## Cu in No. 225, cleavage fracture on a (111) plane decorated with Al_Cu substitutional defects, Γ_Al = 6.03 nm⁻² (1 per 3 primitive 2D cells), cell charge q = 0, cleaved between atomic planes spaced by 2.06 Å
r2SCAN+rVV10 on r2SCAN geometries results
remark: the same calculation in r2SCAN missed its lab check
change in the relaxed work of separation per Al atom (its segregation energy from the crystal to the new surface, negative if it embrittles): -0.30 eV
relative change in the relaxed work of separation (from the pure crystal's): -7.8 %